Simulation summary

Compound & Space group & Theory & Result \\
\hline
BaCoCm2S5 & #140 & r²SCAN & electron DOS mass m_de 1.1 m0; CB effective density of states at 300 K 3e+19 per cm³; energy offset of the next same-spin conduction band 0.48 eV; hole effective mass 0.88 m0; valence band DOS mass 0.85 m0; effective density of states in the valence band at 300 K 2e+19 per cm³ \\
Sr2NiPdGa4 & #38 & r²SCAN & density of electronic states at ε_F 0.41 per eV per atom \\
SrNb4O8 & #8 & HSE06 & calculated electronic band gap 0.00 eV \\
Ba3Pb2TeO9 & #2 & r²SCAN & energy above the ground-state hull 2 meV atom⁻¹; cohesive energy per atom 4.68 eV atom⁻¹; mass per unit volume 7.54 g/cm³; DFT+SOC formation energy -1.998 eV atom⁻¹ \\
Y3GeTe2 & #164 & r2SCAN+rVV10 & Y–Ge nearest-neighbor distance 2.88 angstrom; Y–Te nearest-neighbor distance 3.07 angstrom \\
CsN2H5S2O6 & #19 & r2SCAN+rVV10 & S 3p orbital occupancy per atom 1.4; normalized first moment of the occupied S 3p projected density of states about the VBM -6.43 eV; O 2p orbital occupancy per atom 4.9; normalized first moment of the occupied O 2p projected density of states about the VBM -2.84 eV \\
Pd7Cu2 & #162 & r²SCAN & E_f -0.04 eV atom⁻¹ \\
Pd4Se & #43 & r²SCAN & selenium electric field gradient (V_zz) -6.55 ×10²¹ V/m²; electric field gradient asymmetry η at the selenium nucleus 0.03 \\
C30H22Cl2N2O4Pt & #2 & r2SCAN+rVV10 & E_f -0.14 eV atom⁻¹ \\
LaYRh6B4 & #47 & r²SCAN & width of the hyperbolic frequency range 0.00 eV; absorptive part ε_2 of the interband dielectric function averaged from 800 to 2500 nm 30 \\
SrVF6 & #2 & r2SCAN+U & single-crystal elastic constant C11 67.9 GPa; single-crystal elastic constant C12 44.3 GPa; single-crystal elastic constant C13 37.8 GPa; single-crystal elastic constant C22 75.6 GPa; single-crystal elastic constant C23 34.7 GPa; single-crystal elastic constant C33 75.1 GPa \\
Y6Te3Se2 & #166 & r2SCAN+rVV10 & Y 4d orbital occupancy per atom 2.2; DOS-weighted average of E − E_F over occupied Y 4d states -2.97 eV; Te 5s orbital occupancy per atom 1.6; DOS-weighted average of E − E_F over occupied Te 5s states -12.95 eV; Te 5p orbital occupancy per atom 4.5; DOS-weighted average of E − E_F over occupied Te 5p states -4.63 eV \\
MoSi & Pnma & r²SCAN & color coordinate L* 76; colour parameter a* 3; b* coordinate in CIELAB colour space 5; colour coordinate C* (CIELAB) 6 \\
ScCuAu2 & Pmmn & r²SCAN & average Bader volume per Sc atom 10.1 Å3; average Bader volume per Cu atom 13.5 Å3; average Bader volume per Au atom 21.5 Å3 \\
Ba2In6Ge3 & #189 & r²SCAN & Ba 5p orbital occupancy per atom 6.0; DOS-weighted average of E − E_F over occupied Ba 5p states -14.21 eV; In 5s orbital occupancy per atom 1.2; DOS-weighted average of E − E_F over occupied In 5s states -5.37 eV; In 5p orbital occupancy per atom 1.9; DOS-weighted average of E − E_F over occupied In 5p states -3.75 eV \\
Ca2Co2RhIr2B4 & #69 & r²SCAN & ε_2^inter(3 eV) 11; ε_2^inter(5 eV) 6.7 \\